First-principles data

## α-cristobalite SiO2(101) with 2.4 OSiMe3 and 2.4 OH per nm², Si atom (bonded to 2 Cl, and to O of the surface) of intact adsorbed SiCl2, coverage 0.61 per nm²
r²SCAN on r²SCAN+rVV10 geometries results
remark: one of several forms of this termination; at best metastable, as a reacted form is lower
Bader effective charge of silicon in the ground state: 1.55 e
Si Bader charge (core-hole state, incl. hole charge): 1.46 e
gain in QTAIM electron population of the adsorbate due to the core hole (exaggerates the charge transfer): 0.30

## 4H-SiC (P6$_3$mc), N replacing C complexed with Sc replacing Si, 4H, q = 0, C site (4 × Si at 1.88–1.90 Å) + Si site (4 × C at 1.88–1.89 Å)
r2SCAN results
mean Bader charge on 3 Si atoms at 2.3 Å from the defect centre: 2.79 e
mean Bader charge on 3 C atoms at 2.7 Å from the defect centre: -2.63 e
QTAIM charge of a single C atom 2.8 Å away from the defect centre: -2.71 e
QTAIM charge of a single C atom 3.1 Å away from the defect centre: -2.73 e
mean Bader charge on 2 Si atoms at 3.3 Å from the defect centre: 2.74 e
mean Bader charge on 2 C atoms at 3.5 Å from the defect centre: -2.74 e